First-principles data

DFT (LDA) run on YNi₂B₂C in I4/mmm, #139, neutral yttrium vacancy (V_Y), 30-site supercell finished: electronic density of states near the Fermi level (within about 0.4 eV) = 0.340 states/eV per atom